Simulation summary

[r2SCAN + Boltzmann transport with a constant mean free path] C14 Laves phase LuOs2, relaxed using the r2SCAN functional (remark: this method missed its lab check; so anisotropic that a polycrystal's value can lie far from the mean): apparent carrier conc. n_Hall at 295 K (from magnitude of avg. RH) = 4.46 ×10²² cm⁻³, Hall mobility per nanometre of carrier mean free path (T = 295 K) = 1.32 cm² V⁻¹ s⁻¹
[PBEsol] otherwise H-covered Si(110), band of the Si-H stretch of SiH bonded to three Si (one mode per cell) at the reacting site after the step GeH3* → GeH* + H2(g) (at two bonded surface atoms (Si-GeH3 and Si-H)), 1.3 nm² cell (remark: the product may have lower forms): vibrational frequency in the harmonic approximation = 2103 cm^-1
[r2SCAN+rVV10] clean (-111)-oriented monoclinic HfO2 surface, Hf atom (bonded to 4 N, and to 2 O of the surface) of intact adsorbed Hf(NMe2)4, areal coverage of 0.76 per square nanometer: Hf-N bond length (min) = 2.05 Å, longest Hf–N bond length = 2.28 Å, shortest Hf–O bond length to the surface = 2.17 Å, length of the longest bond from hafnium to surface oxygen = 2.36 Å, vertical distance above the highest heavy atom of the adsorbate-free surface = 1.6 Å
[scalar-relativistic CCSD(T)] an isolated pair of neutral Li and Pd atoms, lowest electronic state found, head-on collision, by centre-of-mass energy (remark: not checked against measurements): closest-approach distance at 1 eV = 1.518 Å, closest-approach distance at 3 eV = 1.379 Å, closest-approach distance at 10 eV = 1.162 Å, closest-approach distance at 30 eV = 0.946 Å, closest-approach distance at 100 eV = 0.704 Å, closest-approach distance at 300 eV = 0.4998 Å
[ωB97M-V//ωB97X-D3(BJ)] gas-phase electron-impact dissociative ionization WBr3 + e⁻ → Br⁺ + WBr2 + 2e⁻ (remark: not checked against measurements): 0 K thermochemical threshold energy = 15.43 eV
[LAK on r2SCAN geometries] amorphous InGaZnO4 of low density (5.53 g/cm³), O atom (bonded to 1 In and 2 Zn; to 2 In and 2 Zn without the defect; 3.35 Å from the defect) at interstitial H (charge +1; as a hydroxyl; nearest metals In at 2.6 Å, Ga at 2.6 Å, In at 3.0 Å, Ga at 3.0 Å and Zn at 3.5 Å) (remark: such values missed their lab check; a learned potential made the glass; includes a lasting rearrangement of the glass): NQCC C_Q for ¹⁷O = 2.78 MHz
[LDA] SrO/BaO superlattice (rock salt, (111) orientation), 1/1 cation-plane stacking, zero stress, R-3m symmetry (remark: not checked against measurements): calculated E_gap = 2.36 eV
[r2SCAN+rVV10//rev-vdW-DF2] the reaction Sc(cyclo[C(CH2)CHCHCHCH])(MeCp)* → Sc(MeCp)* + cyclo[C(CH2)CHCHCHCH]* on Al/Sc-terminated Al3Sc(111) (remark: this method puts whole depositions too far uphill): reaction energy at infinite separation of the adsorbed species = -0.10 eV
[LDA] Sc-substituted perovskite SrTiO3 (1 Sc_Ti + 1 H_i per 4 f.u.), zero-stress geometry in P1, lowest-energy atomic arrangement found, axes chosen so that apc ≤ bpc ≤ cpc (remark: the same calculation in r2SCAN+rVV10 missed its lab check; the cell is polar, so this may be a frozen ferroelectric's response; omits the quantum motion that keeps real SrTiO3 non-polar): soft phonon frequency for polarization along a = 110 cm^-1, b-axis soft-mode frequency = 96 cm^-1, c-axis soft-mode frequency = 243 cm^-1, fraction of the a-axis ionic permittivity due to the soft mode = 0.13, relative contribution of the soft mode to the lattice dielectric constant along b = 0.54, relative contribution of the soft mode to the lattice dielectric constant along c = 0.73
[PW6B95-D3(BJ)//ωB97X-D3(BJ)] reactant complex of the gas-phase reaction Al(CH3CH(CH3)O)(CH3)2 + SiH3NHSiH3 → Al(N(SiH3)2)(CH3)2 + CH3CH(CH3)OH, singlet; second reactant: a molecular model of an imide bridge; surface modeled: silicon nitride (remark: not checked against measurements): 298 K enthalpy referenced to the isolated reactants = -71.9 kJ mol⁻¹
[harmonic transition-state theory on r2SCAN+rVV10//rev-vdW-DF2] Ti(NH2)Cl4(ads) → Ti(NH)Cl4(ads) + H(ads) on TiN(100) with mixed N/Ti termination (remark: the same calculation in rev-vdW-DF2 missed its lab check on barriers): decadic logarithm of the forward rate coefficient in s⁻¹ at 200 °C = -0.1, decadic logarithm of the forward rate coefficient in s⁻¹ at 300 °C = 2.1, decadic logarithm of the forward rate coefficient in s⁻¹ at 400 °C = 3.7, base-10 logarithm of the per-site reverse rate constant in s⁻¹ at 300 °C and unit coverages = 6.8
[PBEsol] coincidence interface of Pnma NiSi(010) with Ta-terminated WC-type TaN(0001), 5:19 heterointerface supercell, azimuthal angle 7.4°, misfit strain of 3.5% and -3% accommodated in TaN (remark: not checked against measurements; an idealized interface; the partner is strained, as a thick film wouldn't be; a lower structure may exist): Wcl inside NiSi (interfacial NiSi layer stays attached) = 3.36 J/m²
[r2SCAN-D4//ωB97X-D3(BJ)] gas-phase dissociative ionization e⁻ + MoCl(PMe3) → Mo(PMe3)⁺ + Cl + 2 e⁻ (remark: not checked against measurements): 0 K thermochemical threshold energy = 10.01 eV
[LAK on r2SCAN geometries] amorphous indium gallium zinc oxide with an atomic ratio of In:Ga:Zn = 2:1:1, Zn atom (bonded to 3 O; to 4 O without the defect; 2.99 Å from the defect) at interstitial H (charge +1; as a hydroxyl; nearest metals Zn at 2.3 Å, Ga at 2.4 Å, Zn at 2.9 Å, Zn at 3.0 Å and In at 3.0 Å) (remark: such values missed their lab check; a learned potential made the glass; the structure isn't a minimum in HSE06): QCC C_Q for Zn-67 = 41.1 MHz
[r²SCAN] Zn and Sn co-doped wurtzite AlN (4.17% and 4.17% of cation sites, respectively), stress-free, Al44Zn2Sn2N48 SQS supercell, one configuration, monodomain (remark: not checked against measurements): stress-form piezoelectric constant (e33) = 1.44 C/m², stress-form piezoelectric constant (e31) = -0.58 C/m², stress-form piezoelectric constant (e15) = -0.32 C/m², e31,f piezoelectric coefficient of a substrate-clamped film = -0.98 C/m²
[harmonic transition-state theory on r2SCAN+rVV10//rev-vdW-DF2] the reaction C6H6* → cyclo[CCHCHCHCHCH]* + H* on Rh(211) (remark: the same calculation in rev-vdW-DF2 missed its lab check on barriers; the slab's lower magnetic state isn't used): decadic logarithm of the forward rate coefficient in s⁻¹ at 200 °C = 6.8, decadic logarithm of the forward rate coefficient in s⁻¹ at 300 °C = 7.9, decadic logarithm of the forward rate coefficient in s⁻¹ at 400 °C = 8.8, base-10 logarithm of the per-site reverse rate constant in s⁻¹ at 300 °C and unit coverages = 6.7, log10 of the probability of reaction per surface impingement from the gas at 300 °C = 0.0